{"formula": "AgMo3O4(PO4)3", "sg": "P-1", "xc": "r2SCAN+U", "11 component of the elastic stiffness tensor in Voigt notation [GPa]": 232, "12 component of the elastic stiffness tensor in Voigt notation [GPa]": 22.0, "13 component of the elastic stiffness tensor in Voigt notation [GPa]": 36.3, "22 component of the elastic stiffness tensor in Voigt notation [GPa]": 70.0, "23 component of the elastic stiffness tensor in Voigt notation [GPa]": 45.6, "33 component of the elastic stiffness tensor in Voigt notation [GPa]": 125}
{"formula": "Au₃PdSc₄", "sg": "Pmmm, no. 47", "xc": "DFT (r2SCAN)", "absorption cross section per unit volume of a small sphere in water from 400 to 700 nm [μm²/μm³]": 28, "absorption cross section per unit volume of a small sphere in water from 700 to 1350 nm [μm²/μm³]": 8.1}
{"formula": "C₁₆H₁₄N₄O₃S", "sg": "P1̄, no. 2", "xc": "r2SCAN+rVV10", "ΔH_f [eV per atom]": -0.06}
{"formula": "Hf4RhAl", "sg": "I422", "xc": "DFT (r2SCAN)", "width of the photon-energy range with hyperbolic dispersion [eV]": 0.00, "⟨ε_2^inter⟩ (800–2500 nm)": 63}
{"formula": "RuHf₁₀Sb₅", "sg": "I422, no. 97", "xc": "DFT (r2SCAN)", "antimony 5p occupation number per atom": 3.5, "normalized first moment of the occupied Sb 5p projected density of states about E_F [eV]": -4.13}
{"formula": "SnV₄GeC₂", "sg": "P6̄m2, no. 187", "xc": "DFT (r2SCAN)", "density of states at the Fermi energy including spin-orbit interaction [per eV per atom]": 0.59}
{"formula": "PuPbLiO₅", "sg": "C2/c, no. 15", "xc": "r2SCAN+U", "average volume of lithium atoms by Bader partitioning [Å3]": 3.3, "average volume of lead atoms by Bader partitioning [Å3]": 23.6, "average volume of plutonium atoms by Bader partitioning [Å3]": 13.1, "average volume of oxygen atoms by Bader partitioning [Å3]": 16.4}
{"formula": "GaInSeS", "sg": "P3m1, no. 156", "xc": "r2SCAN+rVV10", "in-plane (ab) hole effective mass [m_0]": 2.4, "hole effective mass along c [m_0]": 0.16}
{"formula": "Zn₃Cu₂Ba", "sg": "P6/mmm, no. 191", "xc": "DFT (r2SCAN)", "shortest Cu–Zn bond length [angstrom]": 2.60, "shortest Ba–Cu bond length [angstrom]": 3.24}
{"formula": "Ta₂NiF₁₂", "sg": "P1̄, no. 2", "xc": "hybrid DFT (HSE06)", "maximum absolute local magnetic moment on Ni (atomic-sphere integration) [Bohr magnetons]": 1.77}
{"formula": "Sn₄Ag₄Ba₃", "sg": "Immm, no. 71", "xc": "DFT (r2SCAN)", "imaginary part of the interband dielectric function at 0.5 eV": 40, "imaginary part of the interband dielectric function at 0.75 eV": 21, "imaginary part of the interband dielectric function at 1 eV": 19, "imaginary part of the interband dielectric function at 1.25 eV": 17, "imaginary part of the interband dielectric function at 1.5 eV": 14, "imaginary part of the interband dielectric function at 2 eV": 10}
{"formula": "TiHfAs₂Te₂", "sg": "Imm2, no. 44", "xc": "DFT (r2SCAN)", "reflectance at 450 nm [%]": 48, "reflectance at 550 nm [%]": 46, "reflectance at 633 nm [%]": 48, "reflectance at 650 nm [%]": 49}